HfZr5In8 (space group Cmmm) by WC (remark: doubtful: it includes the strain energy of another functional's geometry) => mixing energy relative to Hf3In4 and Zr3In4 in the P4/mbm structure -5.690 meV/atom